Simulation summary

Ni2InGa2 (P-3m1), (10-10) surface, 11.0 Å film / LDA / work function: 5.0 eV
Fe2Co2PtNi (P-3m1), (10-10) surface, 14.0 Å film / HISS / work function: 4.1 eV
Y2Fe3Al (P63/mmc), (10-10) surface, 4.5 Å film / r2SCAN / work function: 2.8 eV
(100) Ni2La3N3P2 surface (No. 139), 3.8 Å slab / PBEsol / work function: 2.4 eV
Au2Ag6Sb, (010) film, about 13 Å thick (on the ordered crystal's own axes) / mBEEF / work function: 4.1 eV
(001) rock-salt CeSb surface, 12.5 Å slab / PBEsol / work function: 3.7 eV
(10-10) Co3Sc2Si surface (No. 194), 8.6 Å slab / PBEsol / work function: 3.6 eV
(110) Ga4PdSc5 surface (No. 123), 7.0 Å slab / r2SCAN / work function: 3.9 eV
(010) NbTi2B4 surface (No. 71), 8.1 Å slab / HSE06 / work function: 4.5 eV
(10-11) Sr2P surface (No. 166), 11.2 Å slab / r2SCAN / work function: 2.2 eV
(100) AlMnGe surface (No. 62), 9.3 Å slab / vdW-DF-C09 / work function: 4.3 eV
CoNi2Se4 (C2/m), (001) surface, 15.9 Å film / BEEF-vdW / work function: 5.4 eV
(101) Al4Pd5Mg surface (No. 123), 8.9 Å slab / HSE06 / work function: 4.1 eV
(100) Pt8Ge surface (No. 139), 8.3 Å slab / r2SCAN+SOC / work function: 5.1 eV
Ge2SeTe, point defect Li_Ge (3-fold site) in a sheet, with 25% lithium / SG4 (remark: doubtful) / work function: 4.2 eV
(110) Ta2Cr2C3 surface (No. 12), 8.6 Å slab / HSE06 / work function: 3.2 eV
ScBi2SbSe6, As substituting for Se (site 2 of 6) in a sheet, 1 in 24 / r2SCAN (remark: doubtful) / work function: 6.0 eV
(110) Bi4Sc5Se surface (No. 139), 11.7 Å slab / HSE06 / work function: 3.8 eV
(100) PbAu2Y2 surface (No. 136), 11.9 Å slab / r2SCAN / work function: 3.5 eV
(001) PdSrSi surface (No. 198), 9.7 Å slab / LDA / work function: 3.5 eV
(001) Ti2Zr2HfN5 surface (No. 71), 15.6 Å slab / r2SCAN+SOC / work function: 3.3 eV
BaPtZn3 (I4mm), (100) surface, 8.8 Å film / r2SCAN (remark: doubtful: the cells may differ in a second way, such as a distortion that only some of them made, so their differences needn't come from the stated change) / work function: 2.5 eV
(111) USi3 surface (No. 221), 11.5 Å slab / N12 / work function: 3.5 eV
ZrRuNiIn (F-43m), (110) surface, 9.0 Å film / HSE12s / work function: 4.1 eV